ZrVRh$_6$ (P4/mmm); DFT (r2SCAN); spectral position of the reflectivity minimum 410 nm; reflectance at the dip minimum 61 %
Y$_2$Pt$_4$Zn$_3$Al (P-4m2); DFT (r2SCAN); spectral position of the reflectivity minimum 410 nm; reflectance at the dip minimum 40 %
CaLaMg (I4mm); DFT (r2SCAN); spectral position of the reflectivity minimum 480 nm; reflectance at the dip minimum 53 %
RhCuZn$_3$ (Cmcm); DFT (r2SCAN); spectral position of the reflectivity minimum 420 nm; reflectance at the dip minimum 41 %